Li$_{2}$BaGeO$_{4}$ (100) surface (I-42m), thickness t = 5.4 Å | HISS+SOC | ionization potential 7.09 eV
Ti$_{2}$MoAu (110) surface (P4/mmm), thickness t = 11.3 Å | WC | average DOS within approximately ±0.2 eV of the Fermi level 0.939 states/eV per atom
La2RuN3 (Immm), S substituting for N (next to 2 Ru), 1 in 15 | HSE (remark: doubtful: the run may have ended in a false, metastable or unconverged electronic or spin state) | average DOS within approximately ±0.4 eV of the Fermi level 0.250 states/eV per atom
Y$_{8}$RuCu$_{2}$ (110) surface (C2/m), thickness t = 9.6 Å | GGA-PBEsol | average DOS within approximately ±0.2 eV of the Fermi level 1.216 states/eV per atom
Ag11CuSn3Sb (Pmm2), neutral Sn vacancy (next to 12 Ag), 32-atom cell | rev-vdW-DF2 | average DOS within approximately ±0.4 eV of the Fermi level 0.295 states/eV per atom
Ti$_{6}$GaSi (P-6m2), neutral gallium on the titanium site (site 1 of 2), 24-site supercell | optB88-vdW | average DOS within approximately ±0.4 eV of the Fermi level 1.028 states/eV per atom
uranium monosilicide (010) surface (Pnma), thickness t = 5.2 Å | GGA-PBEsol | magnetic moment 0.82 Bohr magnetons per atom
Tl$_{2}$Pb$_{2}$Se$_{3}$ (C2/m) | r2SCAN+SOC (remark: doubtful: it includes the strain energy of another functional's geometry) | formation energy from the elements -0.47 eV atom⁻¹
Mg3Ag3Zn2 (Immm) | PET-OMat-S (machine-learned potential) | Hill shear modulus 19.68 GPa | Hill Young's modulus E$_{H}$ 53.54 GPa | ν$_{H}$ 0.360 | longitudinal sound speed in the polycrystalline material 3.818 km s⁻¹ | polycrystalline shear wave velocity 1.784 km s⁻¹ | Debye temperature from elastic constants 229.5 K
NiPt (P3m1), (11-20) surface, 8.0 Å film | GGA-PBEsol | average DOS within approximately ±0.2 eV of the Fermi level 1.736 states/eV per atom | degree of spin polarisation around E$_{F}$ -55.74 % | largest single-site spin moment (m$_{max}$) 0.933 μB
MoPt$_{5}$, slab model of the (010) surface, thickness ≈ 12 Å, Au substituted for the outermost Pt | v2-sregTM | average DOS within approximately ±0.2 eV of the Fermi level 0.698 states/eV per atom
potassium hexafluoroiridate(V), slab model of the (11-20) surface, about 8 Å thick, orientation given in the ordered crystal's axes, with chlorine in place of the outermost fluorine | optPBE-vdW | magnetic moment 0.25 Bohr magnetons per atom